{"compound": "tetragonal NiPd2V", "space_group": "I4/mmm, no. 139", "method": "r²SCAN", "Weiss constant θ [K]": -14, "max. magnon speed [km/s]": 95}
{"compound": "h-FeLuO3", "space_group": "P63cm, no. 185", "method": "r²SCAN", "Weiss constant θ [K]": -983}